First-principles data

amorphous Ga-Zn oxide (Ga:Zn = 2:1), Zn atom (bonded to 4 O at 1.87 to 1.99 Å), defect-free, quenched sample 8 / HSE06 on r2SCAN geometries (remark: such values missed their lab check; a learned potential made the glass; the sign means little, as η is near 1) / ⁶⁷Zn quadrupole coupling C_Q (eQV_zz/h): -20.6 MHz